Computed values

Ru(0001)-(2×2) with 0.25 ML of O in hcp sites, surface Ru atom (bonded to O and 9 Ru, and to O of the adsorbate; 1.1 Å below the adsorbate-free surface's top heavy atom; one of 2 alike) beside intact adsorbed butanal, θ = 0.99 nm⁻² by r²SCAN+rVV10 → Ru–O bond length 2.04 Å, shortest Ru-Ru bond distance 2.52 Å, max. Ru-Ru bond distance 2.87 Å, distance from surface Ru to the bonded O atom of the adsorbate 2.13 Å